Simulation summary

With r2SCAN+U, we obtain for monoclinic NiV2O6 [C2/m] (at 600 K) a phononic part of the thermal conductivity of 3.1 W/m-K, a lattice contribution to thermal conductivity in the isotopically pure limit of 3.1 W/m-K, a phonon thermal conductivity for a grain size of 100 nm of 2.8 W/m-K, a phonon thermal diffusivity D_ph of 0.92 mm²/s, a volumetric heat capacity at constant volume of 3.39 MJ/(m³ K) and an anharmonic phonon linewidth as a percentage of phonon frequency (weighted by heat capacity) of 7.2.

With r²SCAN, we obtain for tetragonal Sr2SiO3Cl2 [I4/m] (at 300 K) a phononic part of the thermal conductivity of 0.99 W/m-K, a lattice contribution to thermal conductivity in the isotopically pure limit of 0.99 W/m-K, a phonon thermal conductivity for a grain size of 100 nm of 0.85 W/m-K, a phonon thermal diffusivity D_ph of 0.56 mm²/s, a volumetric heat capacity at constant volume of 1.77 MJ/(m³ K) and an anharmonic phonon linewidth as a percentage of phonon frequency (weighted by heat capacity) of 4.4.

With r2SCAN+rVV10, we obtain for Cd2SnSiAs4 [I-42m] (at 300 K) a phononic part of the thermal conductivity of 5.7 W/m-K, a lattice contribution to thermal conductivity in the isotopically pure limit of 5.8 W/m-K, a phonon thermal conductivity for a grain size of 100 nm of 2.9 W/m-K, a phonon thermal diffusivity D_ph of 3.8 mm²/s, a volumetric heat capacity at constant volume of 1.50 MJ/(m³ K) and an anharmonic phonon linewidth as a percentage of phonon frequency (weighted by heat capacity) of 1.2.

Calculations on rhombohedral CdZn4Se5 [R3m] (at 300 K) with r²SCAN yield a phononic part of the thermal conductivity of 7.3 W/m-K, a lattice contribution to thermal conductivity in the isotopically pure limit of 7.6 W/m-K, a phonon thermal conductivity for a grain size of 100 nm of 4.0 W/m-K, a phonon thermal diffusivity D_ph of 4.4 mm²/s, a volumetric heat capacity at constant volume of 1.65 MJ/(m³ K) and an anharmonic phonon linewidth as a percentage of phonon frequency (weighted by heat capacity) of 1.4.

With r2SCAN+rVV10, we obtain for monoclinic TeO3 [C2/m] (at 600 K) a phononic part of the thermal conductivity of 16 W/m-K, a lattice contribution to thermal conductivity in the isotopically pure limit of 17 W/m-K, a phonon thermal conductivity for a grain size of 100 nm of 9.4 W/m-K, a phonon thermal diffusivity D_ph of 5.9 mm²/s, a volumetric heat capacity at constant volume of 2.76 MJ/(m³ K) and an anharmonic phonon linewidth as a percentage of phonon frequency (weighted by heat capacity) of 1.6.

Calculations on tetragonal GeSiS4 [I-4] (at 600 K) with r²SCAN yield a lattice thermal conductivity along the a axis of 3.9 W/m-K, a b-axis lattice thermal conductivity of 3.9 W/m-K and a lattice part of the thermal conductivity along c of 5.1 W/m-K.

With r²SCAN, we obtain for monoclinic RbLuBeF6 [P21/m] (at 600 K) a phononic part of the thermal conductivity of 1.3 W/m-K, a lattice contribution to thermal conductivity in the isotopically pure limit of 1.3 W/m-K, a phonon thermal conductivity for a grain size of 100 nm of 1.2 W/m-K, a phonon thermal diffusivity D_ph of 0.45 mm²/s, a volumetric heat capacity at constant volume of 2.92 MJ/(m³ K) and an anharmonic phonon linewidth as a percentage of phonon frequency (weighted by heat capacity) of 7.9.

With r2SCAN+rVV10, we obtain for monoclinic Ba2Cu2ZrSe5 [C2/m] (at 300 K) a phononic part of the thermal conductivity of 1.6 W/m-K, a lattice contribution to thermal conductivity in the isotopically pure limit of 1.6 W/m-K, a phonon thermal conductivity for a grain size of 100 nm of 1.3 W/m-K, a phonon thermal diffusivity D_ph of 0.99 mm²/s, a volumetric heat capacity at constant volume of 1.62 MJ/(m³ K) and an anharmonic phonon linewidth as a percentage of phonon frequency (weighted by heat capacity) of 3.9.